Simulation summary

Compound; Space group; System; Theory; Remark; Largest single-site spin moment (m_max) [μ_B]; Maximum absolute m_orb over all atomic sites [μ_B]
Mn2As2O7; C2/m; (110) surface, 10.4 Å film; PBEsol+SOC; not the ground state; 4.502; 0.001